Computed values

[PBEsol] CoFe (Pm-3m), in tension along [110], other stresses relaxed: lowest phonon frequency at 10% tensile strain (small-supercell wavevectors, translational modes excluded, negative if imaginary) = 2.95 THz, lowest phonon frequency at 12.5% tensile strain (small-supercell wavevectors, translational modes excluded, negative if imaginary) = 2.15 THz